DFT results

Al-site Co at the commensurate Al₃Sc(111)/TaN(0001) heterointerface, with TaN in the WC structure type and N-terminated (one solute atom per 0.87 nm², matched at 1:4 surface cells, rotated by 0°, TaN strained by -1.6% and -1.6%) was studied in DFT (r2SCAN) (remark: not checked against measurements; an idealized interface, with no sites tried inside the TaN), where its minimum segregation energy over all sites, relative to a substitutional site in bulk Al₃Sc (negative if bound) equals -0.07 eV.
Within DFT-PBEsol, Mn in place of an interfacial Sc atom in the Al₃Sc(111)/Ti(0001) coincidence cell (one solute atom per 0.87 nm², matched at 1:4 surface cells, rotated by 0°, Ti strained by -1.6% and -1.6%) (remark: not checked against measurements; an idealized interface, with no sites tried inside the Ti) is found to have a minimum segregation energy over all sites, relative to a substitutional site in bulk Al₃Sc (negative if bound) of -0.87 eV.
Mo on a grain-boundary Al site in L12 Al₃Sc (Σ11 symmetric tilt, plane (113), axis [11̄0]) (one solute atom per 1.11 nm²) was studied in DFT (r2SCAN) (remark: not checked against measurements), where its minimum segregation energy over all sites, relative to a substitutional site in bulk Al₃Sc (negative if bound) equals -0.15 eV.